Compound & Symmetry & Case & Theory & Remark & Result \\
\hline
dizirconium silicide (Zr$_2$Si) & I4/mcm, No. 140 & N interstitial & LAK + defect scattering theory & not checked against measurements & residual resistivity in the dilute limit (averaged over directions) 57.0 μΩ cm per at.% \\
dissociation of [Fe(C$_2$H$_5$NO$_2$)(OH)(H$_2$O)$_4$]²⁺ into [Fe(C$_2$H$_4$NO$_2$)(OH)(H$_2$O)$_3$]⁺, H$_2$O and H⁺ in water & - & ligand, in any protonation state: glycinate & ωB97M-V/C-PCM//B3LYP-D4 with no outer waters and a literature proton hydration energy & the same calculation in ωB97M-V/SMD missed its lab check & pKa at 25 °C -3.5 \\